Simulation summary

| Crystal | Symmetry | System | Method | Remark | Result |
|---|---|---|---|---|---|
| body-centred cubic molybdenum (110) substrate with a thin melt-quenched Al2O3 coating | - | layer of 49 atoms per nm², mean of 2 samples, 112 Å² surface cell | r2SCAN + Boltzmann transport | this method missed its lab check; a learned potential made the layer | 1 - p (0 for a specular surface) 0.641; surface-scattering contribution to the resistivity–thickness product per surface, thick-film limit, averaged over current directions 6.75 μΩ cm nm; surface-scattering contribution to the resistivity–thickness product per surface, thick-film limit, current along [001] 7.61 μΩ cm nm; surface-scattering contribution to the resistivity–thickness product per surface, thick-film limit, current along [1-10] 5.89 μΩ cm nm |
| aqueous cleavage of the Ti-N bond of Ti(NH2)3-NHTi(NH2)3 (a cluster model of a nitrogen-rich nitride of Ti) by HF2⁻ | - | 3 further explicit waters, etchant at 1 mol/L, a path on which the metal first binds the new group | ωB97M-V/C-PCM//B3LYP-D4 | this method missed its lab check; includes the metal's uptake of water; the metal may hold too few waters; forms with a further bridge, which can be much lower, were left out | ΔG_RC relative to isolated reactants (T = 25 °C) -320.4 kJ/mol; activation free energy from the separated reactants to the first transition state (Ti–F bond formation) at 25 °C -297.4 kJ/mol; G(intermediate) − G(separated reactants) at 25 °C (bond intact, new non-aqua ligand on the metal) -341.5 kJ/mol; ΔG_TS2 relative to the free reactants (Ti-N breaking, T = 25 °C) -309.7 kJ/mol; ΔG(separated reactants → product complex) at 25 °C -341.2 kJ/mol |
| the gas-phase reaction cyclo[C(CH3)CH2CH2CH2CH2CH] → cyclo[C(CH3)CHCH2CH2CHCH] + H2 | - | - | PBE0-D3(BJ) | the same calculation in ωB97M-V missed its lab check on main-group barriers | activation enthalpy at 298 K (one step) 248.5 kJ/mol; single-step activation entropy at 298 K and 1 bar -2 J/(mol K) |
| the gas-phase reaction BiH2(OMe) → BiH3 + HCHO | - | - | transition-state theory on PBE0-D3(BJ) | not checked against measurements | log10[k∞(200 °C)/s⁻¹] -9.6; log10[k∞(300 °C)/s⁻¹] -5.6; log10[k∞(400 °C)/s⁻¹] -2.8 |
| near-interface regular Al–O bond, a-HfO2 on a-Al2O3 | - | 0.3 Å into the amorphous Al2O3 from interface 2, total charge 0, reaction: among the atoms of Al-O + H2, a step that breaks H-H and forms Hf-H, Hf-H and O-H | r²SCAN | one path at one site in one model; a more direct path may be much lower; not checked against measurements | activation energy of the forward reaction 1.44 eV; activation energy for the reverse reaction, E_a,r 0.47 eV |
| α-quartz SiO2 | P3221 | Ga on Si's site next to N on O's site, charge 0, spin 1, about C1 symmetry, nucleus: O with 2 Si at 1.59 to 1.62 Å, 2.67 Å from the atom with the most spin | HSE06 | - | l = 1 component of the spin population in the atom's PAW sphere 0.033 electrons |
| H-terminated Si(110) except at the reaction site | - | reaction SiH2Cl* → SiH* + HCl(g) (elimination from an adsorbed fragment; the group's Cl leaves with one of its own H atoms) at two bonded surface atoms (Si-SiH2Cl and Si-H), 1.25 nm² cell | r2SCAN+rVV10 | - | R(Cl-H) in the transition-state geometry, new bond 1.49 Å; R(Si-Cl) in the transition-state geometry, bond broken 2.91 Å; R(Si-H) in the transition-state geometry, bond broken 1.74 Å; ν_i(TS), lower bound 181 cm-1 |
| Si_2O≡Si dangling bond near the interface in Si(001)/SiO2/HfO2 | - | 0.6 Å into the Si from interface 1, the upper (001) face of Si against SiO2, total charge 0, reaction: Si-F + H2O → Si-OH + HF | r²SCAN | one path at one site in one model; not checked against measurements | ΔE_IS relative to a lone neutral passivated DB and H2O gas 1.00 eV; energy of the transition state with respect to a lone neutral passivated site and a free H2O molecule 2.22 eV; final-state energy relative to the isolated neutral passivated site and gas-phase H2O -0.54 eV |